compound	space group	system	method	remark	surface energy σ [J/m^2]
ScInN2	R-3m	(11-20) surface, 9.9 Å film	PET-MAD-S 1.6 (machine-learned potential)	-	2.33
TiVGeSi3 (100)	C2, #5	film thickness 6.2 Å	DFT (PBE)	doubtful: it includes the strain energy of another functional's geometry	1.80